Computed values

[r²SCAN] InGaZnO₄ in the amorphous phase, In atom (bonded to 6 O and 1 H; to 6 O without the defect; 2.25 Å from the defect) at an O vacancy holding one H (charge +1; as H on metal; the missing O was bonded to 1 In, 1 Ga and 2 Zn; nearest metals Ga at 2.0 Å, Zn at 2.2 Å, Zn at 2.4 Å, In at 3.0 Å and Ga at 3.1 Å) (remark: not checked against measurements; a learned potential made the glass; without the cell's charged background, about 0.2 eV higher per unit of positive charge; with the core hole its sign may differ): initial-state In 1s binding-energy shift (relative to its element's mean in the defect-free film) = 0.23 eV, initial-state In 1s binding-energy shift (relative to the same atom without the defect) = 0.20 eV